Computed values

Compound, System, Functional, Remark, Result
β-Si3N4(0001) with 6.0 NH2 and 6.0 NH per nm², "band of the antisymmetric N-C stretch of CH3 bonded to N (2 modes per cell) at the reacting site after the step N-H* + Hf(NMe2)4 → N-Hf(NMe2)3* + HNMe2, 1.5 nm² cell", DFT-PBEsol, the product may have lower forms, mean length of the stretching bonds 1.443 Å
bare Cu(111), "As atom (bonded to 2 H and C, and to Cu of the surface) of intact adsorbed AsH2(tBu), coverage 1.14 per nm²", r2SCAN on r2SCAN+rVV10 geometries, -, "Bader charge of As (ground state) 0.73 e; Bader charge of As (with the core hole, counting its charge) 0.43 e; adsorbate's gain of Bader electrons with the core hole (which overstates the charge transfer) 0.69"
non-crystalline Ga2O3, "Ga atom (bonded to 4 O; 3.60 Å from the defect) at an O vacancy (charge +2; the missing O was bonded to 3 Ga; nearest metals Ga at 1.9 Å, Ga at 2.2 Å, Ga at 2.9 Å, Ga at 3.0 Å and Ga at 3.2 Å)", HSE06 on r2SCAN geometries, such values missed their lab check; a learned potential made the glass; includes a lasting rearrangement of the glass, quadrupole coupling C_Q of ⁷¹Ga 11.8 MHz
"CH3CH2CHC(ads) → CH3CHCHC(ads) + H(ads) on HfSi(210) (Si termination, b < c < a setting)", -, rev-vdW-DF2, -, C-H distance in the transition state (breaking bond) 1.63 Å; magnitude of the transition state's imaginary frequency (rigid slab) 860 cm-1; net Bader charge on the adsorbate in the transition state -1.72 e; zero-point correction to the forward barrier -0.13 eV